Computed values

elementary step Si₃H₈* + * → SiH₃SiH₂* + SiH₃* on Si-terminated NbSi₂(101̄2) by r2SCAN+rVV10//rev-vdW-DF2 (remark: not checked against measurements) -> reaction energy (each species adsorbed separately) -1.10 eV
reaction Al(CH3)2(Cp)* → Al(CH3)2* + (Cp)* on Al-terminated θ-CuAl2(001) by RPBE//rev-vdW-DF2 (remark: this method puts whole depositions too far uphill) -> reaction energy (each species adsorbed separately) -0.61 eV
reaction AlH2(acac)* → AlH(acac)* + H* on Al/Ni-terminated NiAl(110), acac: acetylacetonate by optB88-vdW//rev-vdW-DF2 (remark: this method puts whole depositions too far uphill) -> reaction energy (each species adsorbed separately) -0.14 eV
the reaction C2H5* → CH3* + CH2* on Si-terminated tetragonal WSi2(112) by rev-vdW-DF2 (remark: not checked against measurements; the surface itself rearranges) -> reaction energy (each species adsorbed separately) -0.06 eV
CH₂C(CH₂)C(CH₂)CH₂* → CH₂C(CH)C(CH₂)CH₂* + H* on the Al-terminated RuAl(100) surface by r2SCAN+rVV10//rev-vdW-DF2 (remark: not checked against measurements) -> reaction energy (each species adsorbed separately) 1.56 eV
Langmuir–Hinshelwood reaction between Mo(NH₂)Cl₂* and H* giving Mo(NH₂)Cl* and HCl* on Mo/N-terminated beta-Mo₂N(001) by optB88-vdW//rev-vdW-DF2 (remark: this method puts whole depositions too far uphill; the program warned about an electronic state) -> reaction energy (each species adsorbed separately) 1.73 eV
non-crystalline SiO₂ with 4.1 surface OH per nm², reaction O-H* + O-AlMeCl* → (O)2AlCl* + CH4 (later ligand exchange; following O-H* + AlMe2Cl → O-AlMeCl* + CH4; the grafted Al is bonded to one O and one OH of the surface), lateral cell area of 1.45 nm² by RPBE//r2SCAN+rVV10 (remark: not checked against measurements; one patch of a glass that a learned potential made) -> reaction energy (to the separated products) -0.21 eV, reaction energy (to the separated products, at the best site found) -0.30 eV, reaction energy (to the adsorbed products, before desorption) -0.19 eV, desorption energy of the gaseous product -0.02 eV
Al(CH₃)I* → AlI* + CH₃* on Cu(111) by optB88-vdW//rev-vdW-DF2 (remark: this method puts whole depositions too far uphill; a bond is so stretched that an adsorbate may be little more than its pieces) -> reaction energy (each species adsorbed separately) 0.93 eV
native oxide of molybdenum, modeled as amorphous MoO₃ with 4.1 OH per nm², reaction O-H* + MoO2(acac)2 → O-MoO2(acac)* + Hacac (MoO2(acac)2 = bis(acetylacetonato)dioxomolybdenum), slab cell with a surface area of 1.46 nm² by ωB97M-V//r2SCAN+rVV10 (remark: not checked against measurements; one patch of a glass that a learned potential made) -> reaction energy (from the separated reactants to the adsorbed products) -0.90 eV
amorphous Si3N4 with 4.3 NH2 and 4.3 NH per nm², reaction N-H* + Mo(NMe2)4 → N-Mo(NMe2)3* + HNMe2 (Mo(NMe2)4 = tetrakis(dimethylamido)molybdenum) at a full inhibitor layer of acetylacetone (enol) (bound by Hacac + NH2* → C5H7O2* + NH3; 3.4 per nm²), less one molecule per cell,, 1.16 nm² cell by r2SCAN+rVV10 (remark: not checked against measurements; its edge-sharing tetrahedra may be unusually reactive; its electronic state is in doubt; one patch of a glass that a learned potential made; the slab has a lower form) -> reaction energy (from the separated reactants to the adsorbed products) 1.42 eV
the reaction SiHOC(CF3)(CHC(CF3)(O))* → SiOC(CF3)(CHC(CF3)(O))* + H* on Rh(111) by optB88-vdW//rev-vdW-DF2 (remark: not checked against measurements) -> reaction energy (each species adsorbed separately) -0.12 eV
non-crystalline HfO₂ with 6.7 surface OH groups per square nanometer, reaction [C5H7O2]* + Hf(NMe2)4 → NMe2* + [C5H7O2]Hf(NMe2)3* (Hf(NMe2)4 = tetrakis(dimethylamido)hafnium) at a full inhibitor layer of acetylacetone (enol) (bound by Hacac + OH* → C5H7O2* + H2O; 3.3 per nm²), less one molecule per cell,, slab cell with a surface area of 1.19 nm² by ωB97M-V//r2SCAN+rVV10 (remark: not checked against measurements; one patch of a glass that a learned potential made; other bonds change too) -> reaction energy (from the separated reactants to the adsorbed products) -0.20 eV
chlorine transfer from adsorbed SiCl₂ to the Si-terminated (101̄1) surface of hexagonal MoSi₂ to form adsorbed SiCl by r2SCAN+rVV10//rev-vdW-DF2 (remark: not checked against measurements) -> reaction energy (each species adsorbed separately) -0.57 eV
amorphous Si2N2O with 1.7 NH2, 3.4 OH and 3.4 NH per nm², reaction O-H* + HfCp(NMe2)3 → O-Hf(C5H5)(NMe2)2* + HNMe2 (HfCp(NMe2)3 = (cyclopentadienyl)tris(dimethylamido)hafnium), 1.18 nm² cell by ωB97M-V//r2SCAN+rVV10 (remark: not checked against measurements; its edge-sharing tetrahedra may be unusually reactive; one patch of a glass that a learned potential made; the slab has a lower form) -> reaction energy (from the separated reactants to the adsorbed products) -2.10 eV, reaction energy (from the separated reactants to the separated products) -1.64 eV, desorption energy of the gaseous product 0.46 eV
Si₂₈B₆P₄O₇₅ model of BPSG with three B and two P for every 14 Si, reaction B-O + NH3 → B-NH2 + H-O of one molecule with one B-O bond, for cleavage of one typical 1.36 Å bond between the B under attack (bound to 3 O) and the departing O (bound to 1 B and 1 Si, bond angle 127°) by PBE0-D3(BJ) on r2SCAN+rVV10 geometries (remark: the same calculation in r2SCAN+rVV10 missed its lab check on reaction energies; the glass is a bond-switching model) -> reaction energy (from the free gas and the empty glass, negative if favourable) 0.00 eV
otherwise H-covered diamond(111), reaction CH3* → CH2* + H* (decomposition of an adsorbed fragment; the group's H moves to a surface C atom that is two bonds from its site) at two neighbouring top atoms (C-CH3 and bare C), lateral cell size 0.88 nm² by RPBE//r2SCAN+rVV10 (remark: not checked against measurements) -> reaction energy 0.11 eV